DFT results

Q: What does r2SCAN with HSE06's shift give for Al₂₃.₂La₈.₉Hf₈.₅O₄₇.₅N₁₁.₉ glass (remark: a learned potential made the glass)?
A: The theoretical Tauc gap is 4.41 eV and the refractive index at 633 nm is 1.976.

Task: estimate the r2SCAN result for SiN₀.₁₃₆ glass (2.376 g/cm3) (remark: a learned potential made the glass).
Answer: static dielectric constant 19.4

Q: What does r2SCAN give for nickel-silicon-phosphorus glass (53 at.% Ni, 24 at.% Si and 23 at.% P) (remark: a learned potential made the glass)?
A: The density is 6.076 g/cm³, the mean coordination is 9.23, the mean bond length is 2.426 Å and the formation energy is -0.324 eV/atom.

Q: What does r2SCAN+rVV10 give for amorphous La30Y28Zr23Sr19 oxynitride with 29% N (remark: a learned potential made the glass)?
A: The density is 5.327 g/cm³, the Young's modulus is 79.5 GPa, the mean coordination of the cations is 5.65, the mean bond length is 2.367 Å and the formation energy is -2.94 eV/atom.

Task: estimate the r2SCAN with HSE06's shift result for Zr₂₅.₆Ta₅.₃Ba₂.₃O₆₆.₈ glass (remark: a learned potential made the glass).
Answer: theoretical Tauc gap 5.03 eV and refractive index at 633 nm 2.134

Q: What does r2SCAN give for Si₂₂.₁Ge₉.₅Na₃.₅O₆₄.₉ glass (remark: a learned potential made the glass)?
A: The static dielectric constant is 5.07.

Task: estimate the r2SCAN+rVV10 result for SiN₀.₄₄₉ glass (2.645 g/cm3) (remark: a learned potential made the glass).
Answer: Young's modulus 160 GPa, mean coordination 3.66, mean bond length 2.045 Å, formation energy -0.393 eV/atom and pressure 0.22 GPa

Q: What does r2SCAN give for glassy Ti₃TaZr (remark: a learned potential made the glass)?
A: The density is 7.380 g/cm³, the mean coordination is 12.2, the mean bond length is 2.976 Å and the formation energy is 0.154 eV/atom.